Calculated properties

At the LAK ΔSCF on r²SCAN geometries level, a Ga atom (with a share of the trapped electrons; neighbours O at 1.89, 1.92 and 2.08 Å; nearest metal Ga at 2.54 Å; 1.28 Å from the defect) at an O vacancy holding one H (charge -1; as H on metal; the missing O was bonded to 3 Ga; nearest metals Ga at 1.3 Å, Ga at 1.6 Å, Ga at 2.6 Å, Ga at 3.5 Å and Ga at 3.5 Å) in amorphous Ga2O3 (remark: not checked against measurements; a learned potential made the glass; metals trap two of the electrons, and in HSE06 such forms are almost never as stable as charge +1; without the cell's charged background, about 0.2 eV higher per unit of positive charge) shows a core-level Ga 2p binding-energy shift (relative to its element's mean in the defect-free film) of -0.42 eV. At the PBE0-D3(BJ) level, the gas-phase reaction Rh(CH2CHCHCH2)Cp → RhCp + CH2CHCHCH2 (remark: not checked against measurements) shows a reaction enthalpy at 298 K of 325.1 kJ/mol and a reaction entropy at 298 K and 1 bar of 201 J/(mol K). According to scalar-relativistic Hartree-Fock, an isolated pair of neutral Sb and Ta atoms (lowest electronic state found, relative to the separate atoms) (remark: not checked against measurements; lacks spin-orbit coupling, which matters here) has an interaction energy (1.8 Å apart) of 12.10 eV, an interaction energy (2 Å apart) of 4.670 eV, an interaction energy (2.2 Å apart) of 1.269 eV and an interaction energy (2.4 Å apart) of -0.201 eV. At the ωB97M-V//ωB97X-D3(BJ) level, the electron-attachment-induced dissociation of CF2ICF2I gas into the CF2I⁻ anion and neutral CF2I (parent molecule: tetrafluoro-1,2-diiodoethane) (remark: not checked against measurements) shows a thermochemical threshold energy at 0 K of 1.15 eV. According to HSE06, interstitial O in amorphous In-Ga-Zn-O with an In:Ga:Zn atomic ratio of 4:1:1 (peroxo species when q = 0, r(O–In) = 2.10, 2.37 Å and, for the partner atom, r(O′–In) = 2.23, 2.28 Å) (remark: a learned potential made the glass; not checked against measurements, and a related check on crystals missed; the RPA puts such levels lower in energy; one site in one model) has a transition level below conduction band (0/-2) of 0.93 eV. According to B2GP-PLYP-D3(BJ)//ωB97X-D3(BJ), the gas-phase dissociative ionization e⁻ + MoO2Cl2(py) → MoOCl2(py) + O⁺ + 2 e⁻ (py: pyridine) (remark: not checked against measurements; a ground state's spin is unsure) has a thermochemical threshold energy at 0 K of 19.55 eV. At the transition-state theory on PBE0-D3(BJ) level, the gas-phase reaction Mo(NMe2)6 + NH3 → Mo(NH2)(NMe2)5 + HNMe2 (remark: not checked against measurements; the barrier from the reactants' complex may be much higher) shows a log10 of the rate per molecule in s⁻¹ under 100 Pa of the co-reactant (200 °C) of -27.3, a log10 of the rate per molecule in s⁻¹ under 100 Pa of the co-reactant (300 °C) of -22.2 and a log10 of the rate per molecule in s⁻¹ under 100 Pa of the co-reactant (400 °C) of -18.6. At the rev-vdW-DF2 level, CHNH(a) → CNH(a) + H(a) on the Si-terminated (112) face of the tetragonal polymorph of WSi2 (remark: this method missed its lab check; the surface itself rearranges; the barrier may be too low, as DFT didn't follow the whole path) shows an activation barrier from the adsorbed reactant of 1.09 eV. At the ωB97M(2)//PBE0-D3(BJ) level, the gas-phase reaction Mo(Me-amd)3 + NH3 → Mo(NH2)(Me-amd)2 + HMe-amd (Me-amd: N,N'-dimethylacetamidinato) (remark: not checked against measurements; a ground state's spin is unsure) shows a reaction enthalpy at 298 K of 107.1 kJ/mol. At the optB88-vdW//rev-vdW-DF2 level, *HCHO → *HCO + *H over W(110) (remark: not checked against measurements) shows a reaction energy (each species adsorbed separately) of -0.57 eV. According to r²SCAN+rVV10 with PBEsol's Born charges and ε∞, anatase TiO2 with 1 Be for Ti and 2 interstitial H in 8 formula units (lowest arrangement found, stress-free, space group P1, the ideal anatase cell's axes a ≤ b, single domain at 0 K and fixed strain) (remark: this method missed its lab check) has a mean static permittivity of 34.9, a static permittivity along a of 36.3, a static permittivity along b of 45.0 and a static permittivity along c of 23.3. At the r²SCAN level, an O atom (bonded to 2 In and 2 Zn at 2.02 to 2.15 Å) in underdense amorphous InGaZnO4 of density 5.24 g/cm³ (no defects, quench #5) (remark: such values missed their lab check; a learned potential made the glass) shows a quadrupole coupling C_Q of ¹⁷O of 1.47 MHz and a field-gradient asymmetry η of 0.09. At the harmonic transition-state theory on rev-vdW-DF2 level, the reaction CH3CHCH2N(CH3)CH3* → CH3CHCHN(CH3)CH3* + H* on Ni/Si-terminated NiSi(111) (remark: this method missed its lab check on barriers; the barrier may be too low, as DFT didn't follow the whole path) shows a log10 of the forward rate constant in s⁻¹ (200 °C) of 2.4, a log10 of the forward rate constant in s⁻¹ (300 °C) of 4.5, a log10 of the forward rate constant in s⁻¹ (400 °C) of 6.1 and a log10 of the backward rate constant in s⁻¹ (300 °C, per site at unit coverages) of 3.0. According to LAK on r²SCAN geometries, an O atom (bonded to 3 In and 1 Zn at 2.03 to 2.22 Å) in a-InZnO (In:Zn = 5:1) (no defects, quench #1) (remark: such values missed their lab check; a learned potential made the glass) has a quadrupole coupling C_Q of ¹⁷O of 1.51 MHz. At the r²SCAN ΔSCF on r²SCAN+rVV10 geometries level, a C atom (in C9H17N2Zr; bonded to 3 H and N; one of 4 alike) of the adsorbed product of the step O-H* + ZrCp(NMe2)3 → O-Zr(C5H5)(NMe2)2* + HNMe2 on hydroxylated α-Al2O3(0001), with 15.3 bridging OH per nm² (coverage 0.73 per nm²) (remark: not checked against measurements; the product may have lower forms) shows a core-level C 1s binding-energy shift (relative to C bonded to 3 H and N in gaseous ZrCp(NMe2)3) of -1.53 eV, an initial-state part of the C 1s shift (relative to C bonded to 3 H and N in gaseous ZrCp(NMe2)3) of -0.71 eV and a final-state (screening) part of the C 1s shift (relative to C bonded to 3 H and N in gaseous ZrCp(NMe2)3) of -0.82 eV. According to r²SCAN, Y-doped wurtzite GaN with Y on 33.3% of cation sites (film orientation (0001), -1% biaxial strain, Ga32Y16N48 simulation cell, one quasi-random structure) (remark: the same calculation in r2SCAN+rVV10 missed its lab check) has an optical permittivity perpendicular to c of 5.96 and an optical permittivity along c of 6.03. At the LC-ωPBE-D3(BJ)/SMD//B3LYP-D4 level, Si–O bond cleavage in Si(OH)F2-OH by HF with H3O⁺ in aqueous solution (explicit solvation by 3 extra waters, 1 molar etchant in preassociated form, associative channel) (remark: this method missed its lab check; the change with temperature is unreliable) shows a log10 of the Eyring rate per bond in s⁻¹ (80 °C, 1 mol/L of preassociated etchant) of 3.6. According to scalar-relativistic ωB97M-V, an isolated pair of neutral Mo and Hg atoms (lowest electronic state found, classical scattering by the repulsive part of the potential, by centre-of-mass energy) (remark: not checked against measurements) has a momentum-transfer cross section (at 100 eV) of 5.48 Å², a momentum-transfer cross section (at 300 eV) of 3.51 Å², a momentum-transfer cross section (at 1000 eV) of 2.05 Å² and a momentum-transfer cross section (at 3000 eV) of 1.15 Å². According to r²SCAN+rVV10, one Xe atom in amorphous Si36F8O68 representing fluorosilicate glass (SiOF) with 7 at.% F (at the bottleneck of one simulation cell, centered 2.28 Å from the nearest atom of the unperturbed glass, shortest guest–host contact Xe···O 3.02 Å) (remark: the glass is a bond-switching model) has a length of the hop over the barrier of 4.4 Å, a largest net move of an atom of the glass in the hop over the barrier of 0.8 Å, a barrier of that single hop from its shallower side (at coarser settings) of 0.30 eV and a barrier of that single hop from its deeper side (at coarser settings) of 0.45 eV. At the r²SCAN + transition-state theory with a kT/h prefactor level, oxygen vacancy (V_O) close to the interface between amorphous SiO2 and amorphous InGaZnO4 (5.9 Å into the amorphous SiO2 from interface 2, total charge 0, reaction: Si-Si + H2 → Si-H + H-Si) (remark: one path at one site in one model; may include a change elsewhere in the stack; not checked against measurements) shows a log10 of the zero-point-corrected forward rate per second (at 125 °C) of -19.3, a log10 of the zero-point-corrected forward rate per second (at 400 °C) of -5.9, a log10 of the zero-point-corrected reverse rate per second (at 125 °C) of -11.4 and a log10 of the zero-point-corrected reverse rate per second (at 400 °C) of -1.2. At the DD-PBE0 on r²SCAN+rVV10 geometries level, In-doped rutile TiO2 with 2 In replacing Ti and 1 O vacancy per 8 formula units (lowest-energy ordering found, stress-free Imm2 structure) (remark: not checked against measurements) shows a theoretical band gap of 3.89 eV. At the r²SCAN on HSE06 geometries level, S at the O position (S(O)) in monoclinic hafnium oxide (P21/c, No. 14) (S = 1/2 center of charge +1 and roughly C1 symmetry, on the O site coordinated by 3 Hf at 2.08 Å on average) (remark: this charge is never the stable one) shows a net spin on all the Hf atoms of 0.02 electrons, a net spin on all the O atoms of 0.45 electrons and a net spin on all the S atoms of 0.53 electrons. At the transition-state theory on ωB97M-V//PBE0-D3(BJ) level, the gas-phase reaction InCl2(NHMe) → InHCl2 + HN=CH2 (remark: not checked against measurements) shows a log10 of the high-pressure rate constant in s⁻¹ (200 °C) of -5.7, a log10 of the high-pressure rate constant in s⁻¹ (300 °C) of -2.4 and a log10 of the high-pressure rate constant in s⁻¹ (400 °C) of -0.1. According to rev-vdW-DF2//r²SCAN+rVV10, the etch step *ReCl4 + *Cl → ReCl5(g) (the Re is an adatom, and takes Cl from the terrace) on Re(0001) with 5.7 Cl per nm² on its terrace (1.05 nm² cell) (remark: not checked against measurements; a structure isn't fully relaxed) has a reaction energy (to the adsorbed products, before desorption) of 0.23 eV and a reaction energy (to the adsorbed product in its lowest form found) of -0.07 eV. According to rev-vdW-DF2, substitutional O on one Si site 5.1 Å below the Si-terminated PtSi(011) surface (c > a > b cell setting, O does not stay on the site when relaxed) (remark: this method missed its lab check on pure metals) has a substitution energy (O taken from gaseous H2O minus H2, Si returned to solid Si) of 2.92 eV. At the ωB97M-V/SMD//B3LYP-D4 level, aqueous Si-O scission with the H3PO4/H3O⁺ pair as the etchant (Si(OSiH3)2(OH)-OSiH3 cluster for SiO2) (explicit solvation by 3 extra waters, 1 molar etchant in preassociated form, associative channel) (remark: this method missed its lab check) shows a Gibbs energy of the reactant complex relative to the separated reactants (25 °C) of 24.9 kJ/mol, a Gibbs energy of the first transition state relative to the separated reactants (Si-O forms, 25 °C) of 52.3 kJ/mol, a Gibbs energy of the first intermediate relative to the separated reactants (adduct, 25 °C) of 46.4 kJ/mol, a Gibbs energy of the second transition state relative to the separated reactants (H transfer, 25 °C) of 70.5 kJ/mol, a Gibbs energy of the second intermediate relative to the separated reactants (adduct, 25 °C) of 64.7 kJ/mol and a Gibbs energy of the third intermediate relative to the separated reactants (adduct, 25 °C) of 61.5 kJ/mol. At the r²SCAN level, the Br–vacancy complex in cubic rhodium (Fm-3m, No. 225) (bromine with 12 Rh in its first coordination shell) (remark: not checked against measurements; the small cell strains the interstitial, raising its energy) shows a binding energy of interstitial Br to the vacancy (positive if they attract, without zero-point energy) of 5.97 eV and a binding energy of interstitial Br to the vacancy (positive if they attract, with zero-point energy) of 6.01 eV. According to RPBE + harmonic transition-state theory on rescaled r²SCAN geometries and vibrations, interstitial O (O(i)) diffusion in cubic hafnium nitride (Fm-3m, No. 225) (remark: not checked against measurements; most of the impurity would be trapped at vacancies, so a measured diffusivity would be lower) has a log10 of the diffusivity in m²/s (100 °C) of -35.4, a log10 of the diffusivity in m²/s (400 °C) of -22.2, a log10 of the diffusivity in m²/s (800 °C) of -16.0, an activation energy of diffusion (Arrhenius slope at 400 °C) of 2.20 eV and a log10 of the diffusion prefactor D0 in m²/s (400 °C) of -5.7. At the r²SCAN ΔSCF on r²SCAN+rVV10 geometries level, an N atom (in C6H18N3Sn; bonded to 2 C and Sn, and to Si of the surface; one of 2 alike) of reacted Sn(NMe2)4 (split into C6H18N3Sn (on Co and Si) and C2H6N (on Si)) on bare CoSi2(111), ending in a Si-Co-Si trilayer (coverage 0.91 per nm²) (remark: not checked against measurements; other products may be lower) shows a core-level N 1s binding-energy shift (relative to N bonded to 2 C and Sn in gaseous Sn(NMe2)4, after adding the adsorbate-free surface's work function) of 0.77 eV, an initial-state part of the N 1s shift (relative to N bonded to 2 C and Sn in gaseous Sn(NMe2)4, after adding the adsorbate-free surface's work function) of 3.11 eV and a final-state (screening) part of the N 1s shift (relative to N bonded to 2 C and Sn in gaseous Sn(NMe2)4, after adding the adsorbate-free surface's work function) of -2.34 eV. According to DD-RSH-CAM, Te on C's site in C (Fd-3m) has an emission width at 300 K (hole capture at charge +1) of 0.56 eV. At the r²SCAN+rVV10 level, zinc blende GaN with Ca on 4.17% of the cation sites and Zr on 4.17% of the cation sites (stress-free, one quasi-random Ga44Ca2Zr2N48 cell) (remark: not checked against measurements) shows an energy relative to the wurtzite phase of 34.7 meV per formula unit. At the one-shot HSE06 on r²SCAN+rVV10 orbitals and geometries level, a free-standing (101) slab of polar orthorhombic (Pca21) ZrO2 with 8 cation layers (top and bottom surfaces each with 3 adsorbed H2O per 37 Å² cell, polar direction c) (remark: not checked against measurements; it may have no barrier to the lower form; sensitive to the arrangement of H; only metastable; the k-mesh can miss a band edge) shows an electron affinity (from the bulk band edge, polarization's positive face) of 0.28 eV and an electron affinity (from the bulk band edge, polarization's negative face) of 2.77 eV.